Within r2SCAN meta-GGA, orthorhombic BaSr₂Ga (Cmcm) is found to have a Ba 5p orbital occupancy per atom of 6.0, an occupied Ba 5p band center relative to the Fermi level of -14.53 eV, a Ga 4s orbital occupancy per atom of 1.7, an occupied Ga 4s band center relative to the Fermi level of -5.41 eV, a Ga 4p orbital occupancy per atom of 3.7 and an occupied Ga 4p band center relative to the Fermi level of -0.71 eV.
Within r2SCAN meta-GGA, tetragonal TiAl (titanium aluminide) (I4₁/amd) is found to have a Ti 3d orbital occupancy per atom of 3.0, an occupied Ti 3d band center relative to the Fermi level of -1.23 eV, an Al 3p orbital occupancy per atom of 2.4 and an occupied Al 3p band center relative to the Fermi level of -2.67 eV.
triclinic BaFe₂(PO₄)₂ (P1) was studied in r²SCAN+U, where its O 2p orbital occupancy per atom equals 5.1 and its oxygen 2p band centre (filled states only, valence band top at zero) equals -4.37 eV.
Within r2SCAN meta-GGA, tetragonal MgZr₂Nb (P4/mmm) is found to have a Zr 4d orbital occupancy per atom of 3.2, an occupied Zr 4d band center relative to the Fermi level of -1.28 eV, a Nb 4d orbital occupancy per atom of 4.4 and an occupied Nb 4d band center relative to the Fermi level of -1.24 eV.
tetragonal GeS₂ (germanium disulfide) (I-42d) was studied in r2SCAN meta-GGA, where its Ge 4s orbital occupancy per atom equals 1.2, its germanium 4s band centre (filled states only, valence band top at zero) equals -9.75 eV, its Ge 4p orbital occupancy per atom equals 2.2, its S 3p orbital occupancy per atom equals 4.5 and its sulfur 3p band centre (filled states only, valence band top at zero) equals -2.04 eV.
Within r²SCAN+rVV10, tetragonal Sr₄SCl₆ (P4₂/nmc) is found to have a S 3p orbital occupancy per atom of 5.5, a sulfur 3p band centre (filled states only, valence band top at zero) of -0.07 eV, a Cl 3p orbital occupancy per atom of 5.8 and a chlorine 3p band centre (filled states only, valence band top at zero) of -2.32 eV.
cubic Mg₂ZrPd (F-43m) was studied in r2SCAN meta-GGA, where its Zr 4d orbital occupancy per atom equals 3.7, its occupied Zr 4d band center relative to the Fermi level equals -1.41 eV, its Pd 4d orbital occupancy per atom equals 9.3 and its occupied Pd 4d band center relative to the Fermi level equals -3.22 eV.
Within r2SCAN meta-GGA, Sr2Ni2Zn15 (R-3m) is found to have a Ni 3d orbital occupancy per atom of 9.1, an occupied Ni 3d band center relative to the Fermi level of -1.44 eV, a Zn 3d orbital occupancy per atom of 10 and an occupied Zn 3d band center relative to the Fermi level of -7.66 eV.
Within r2SCAN meta-GGA, BaB4O6F2 (Cc) is found to have a F 2p orbital occupancy per atom of 5.6 and a fluorine 2p band centre (filled states only, valence band top at zero) of -3.28 eV.
orthorhombic YZrAu₂ (Amm2) was studied in r2SCAN meta-GGA, where its Y 4d orbital occupancy per atom equals 2.2, its occupied Y 4d band center relative to the Fermi level equals -2.75 eV, its Zr 4d orbital occupancy per atom equals 3.0, its occupied Zr 4d band center relative to the Fermi level equals -2.15 eV, its Au 5d orbital occupancy per atom equals 9.5 and its occupied Au 5d band center relative to the Fermi level equals -5.45 eV.
rhombohedral CaPdCu₂Ga₄ (R-3m) was studied in r2SCAN meta-GGA, where its Pd 4d orbital occupancy per atom equals 9.3, its occupied Pd 4d band center relative to the Fermi level equals -3.77 eV, its Cu 3d orbital occupancy per atom equals 9.7, its occupied Cu 3d band center relative to the Fermi level equals -3.52 eV, its Ga 4s orbital occupancy per atom equals 1.3 and its occupied Ga 4s band center relative to the Fermi level equals -6.43 eV.
orthorhombic Ca₅Si₂O₈(SO₄) (calcium sulfosilicate) (Pnma) was studied in r2SCAN meta-GGA, where its Si 3p orbital occupancy per atom equals 0.9, its silicon 3p band centre (filled states only, valence band top at zero) equals -3.36 eV, its S 3p orbital occupancy per atom equals 1.2, its sulfur 3p band centre (filled states only, valence band top at zero) equals -7.29 eV, its O 2p orbital occupancy per atom equals 5.2 and its oxygen 2p band centre (filled states only, valence band top at zero) equals -2.39 eV.
Within r2SCAN meta-GGA, orthorhombic Mg₂Ir₃Al₉ (Cmcm) is found to have an Ir 5d orbital occupancy per atom of 8.3, an occupied Ir 5d band center relative to the Fermi level of -3.48 eV, an Al 3p orbital occupancy per atom of 2.3 and an occupied Al 3p band center relative to the Fermi level of -4.01 eV.
Within r²SCAN+rVV10, monoclinic LiCu₅Br₁₂ (C2/m) is found to have a Cu 3d orbital occupancy per atom of 9.5, a copper 3d band centre (filled states only, valence band top at zero) of -2.43 eV, a Br 4p orbital occupancy per atom of 5.4 and a bromine 4p band centre (filled states only, valence band top at zero) of -2.42 eV.
Within r²SCAN+U, monoclinic Sr₂NiPuO₆ (P2₁/c) is found to have a Ni 3d orbital occupancy per atom of 8.2, a nickel 3d band centre (filled states only, valence band top at zero) of -3.15 eV, a Pu 6d orbital occupancy per atom of 1.7, a plutonium 6d band centre (filled states only, valence band top at zero) of -3.89 eV, a Pu 5f orbital occupancy per atom of 4.7 and a plutonium 5f band centre (filled states only, valence band top at zero) of -2.25 eV.
Within r2SCAN meta-GGA, monoclinic RaPa(PO₄)₂ (C2/c) is found to have a Pa 6d orbital occupancy per atom of 1.4, a protactinium 6d band centre (filled states only, valence band top at zero) of -7.02 eV, a Pa 5f orbital occupancy per atom of 1.7, a protactinium 5f band centre (filled states only, valence band top at zero) of -2.02 eV, a P 3p orbital occupancy per atom of 1.0 and a phosphorus 3p band centre (filled states only, valence band top at zero) of -8.17 eV.
Within r2SCAN meta-GGA, tetragonal MoPd₁₄Cu (P4/mmm) is found to have a Mo 4d orbital occupancy per atom of 4.9, an occupied Mo 4d band center relative to the Fermi level of -3.31 eV, a Pd 4d orbital occupancy per atom of 9.3, an occupied Pd 4d band center relative to the Fermi level of -2.73 eV, a Cu 3d orbital occupancy per atom of 9.8 and an occupied Cu 3d band center relative to the Fermi level of -2.08 eV.
orthorhombic La₄InBiO (Cmcm) was studied in r²SCAN+rVV10, where its O 2p orbital occupancy per atom equals 4.7 and its occupied O 2p band center relative to the Fermi level equals -5.16 eV.
Pr5CuBi3 (P63/mcm) was studied in r²SCAN+rVV10, where its Pr 5d orbital occupancy per atom equals 2.3, its occupied Pr 5d band center relative to the Fermi level equals -1.73 eV, its Cu 3d orbital occupancy per atom equals 9.7, its occupied Cu 3d band center relative to the Fermi level equals -3.12 eV, its Bi 6s orbital occupancy per atom equals 1.6 and its occupied Bi 6s band center relative to the Fermi level equals -10.94 eV.
Within r2SCAN meta-GGA, rhombohedral Ag₃MoO₃F₃ (R3) is found to have a F 2p orbital occupancy per atom of 5.7 and a fluorine 2p band centre (filled states only, valence band top at zero) of -4.21 eV.
tetragonal ordered Mg₀.₂₅Zn₀.₇₅Cu (P4/mmm) was studied in r2SCAN meta-GGA, where its Cu 3d orbital occupancy per atom equals 9.8, its occupied Cu 3d band center relative to the Fermi level equals -3.36 eV, its Zn 3d orbital occupancy per atom equals 10 and its occupied Zn 3d band center relative to the Fermi level equals -7.66 eV.
Within r²SCAN+rVV10, orthorhombic RbAgThS₃ (Cmcm) is found to have a Rb 4p orbital occupancy per atom of 6.0, a rubidium 4p band centre (filled states only, valence band top at zero) of -10.05 eV, an Ag 4d orbital occupancy per atom of 9.8, a silver 4d band centre (filled states only, valence band top at zero) of -3.36 eV, a Th 6d orbital occupancy per atom of 2.3 and a Th 5f orbital occupancy per atom of 0.7.
tetragonal LaNiZnN (P4/nmm) was studied in r2SCAN meta-GGA, where its Zn 3d orbital occupancy per atom equals 10, its occupied Zn 3d band center relative to the Fermi level equals -7.29 eV, its N 2p orbital occupancy per atom equals 4.0 and its occupied N 2p band center relative to the Fermi level equals -3.17 eV.
Within r2SCAN meta-GGA, orthorhombic CuZnSb₂ (Amm2) is found to have a Cu 3d orbital occupancy per atom of 9.8, an occupied Cu 3d band center relative to the Fermi level of -3.28 eV, a Zn 3d orbital occupancy per atom of 10, an occupied Zn 3d band center relative to the Fermi level of -7.79 eV, a Sb 5s orbital occupancy per atom of 1.9 and an occupied Sb 5s band center relative to the Fermi level of -9.26 eV.
phenacite-type LiZnAsO₄ was studied in r2SCAN meta-GGA, where its O 2p orbital occupancy per atom equals 5.1 and its oxygen 2p band centre (filled states only, valence band top at zero) equals -2.27 eV.
Within r2SCAN meta-GGA, monoclinic ordered MnCoGe₀.₂₅Si₀.₇₅ (Pm) is found to have a Mn 3d orbital occupancy per atom of 5.7, an occupied Mn 3d band center relative to the Fermi level of -2.97 eV, a Co 3d orbital occupancy per atom of 8.0, an occupied Co 3d band center relative to the Fermi level of -2.28 eV, a Ge 4s orbital occupancy per atom of 1.4 and an occupied Ge 4s band center relative to the Fermi level of -9.98 eV.
Ba5Sb2 (C2/c) was studied in r²SCAN+rVV10, where its Ba 5p orbital occupancy per atom equals 6.0, its barium 5p band centre (filled states only, valence band top at zero) equals -14.53 eV, its Sb 5s orbital occupancy per atom equals 1.8, its antimony 5s band centre (filled states only, valence band top at zero) equals -8.85 eV, its Sb 5p orbital occupancy per atom equals 4.9 and its antimony 5p band centre (filled states only, valence band top at zero) equals -2.10 eV.
Within r2SCAN meta-GGA, hexagonal TiPtAl (P6₃/mmc) is found to have a Ti 3d orbital occupancy per atom of 2.8, an occupied Ti 3d band center relative to the Fermi level of -1.91 eV, a Pt 5d orbital occupancy per atom of 8.9, an occupied Pt 5d band center relative to the Fermi level of -4.17 eV, an Al 3p orbital occupancy per atom of 2.4 and an occupied Al 3p band center relative to the Fermi level of -3.37 eV.
TbBi (Fm-3m) was studied in r²SCAN+rVV10, where its Tb 5d orbital occupancy per atom equals 2.0, its Bi 6s orbital occupancy per atom equals 1.6, its occupied Bi 6s band center relative to the Fermi level equals -10.83 eV, its Bi 6p orbital occupancy per atom equals 3.8 and its occupied Bi 6p band center relative to the Fermi level equals -2.31 eV.
PrNi (Cmcm) was studied in r2SCAN meta-GGA, where its Pr 5d orbital occupancy per atom equals 2.4, its occupied Pr 5d band center relative to the Fermi level equals -1.91 eV, its Ni 3d orbital occupancy per atom equals 8.9 and its occupied Ni 3d band center relative to the Fermi level equals -1.73 eV.
orthorhombic Ca₂NiPd₂ (Immm) was studied in r2SCAN meta-GGA, where its Ni 3d orbital occupancy per atom equals 9.0, its occupied Ni 3d band center relative to the Fermi level equals -1.08 eV, its Pd 4d orbital occupancy per atom equals 9.6 and its occupied Pd 4d band center relative to the Fermi level equals -3.08 eV.
Within r²SCAN+rVV10, Y5PdSb2 (Pnma) is found to have a Sb 5p orbital occupancy per atom of 3.9 and an occupied Sb 5p band center relative to the Fermi level of -3.19 eV.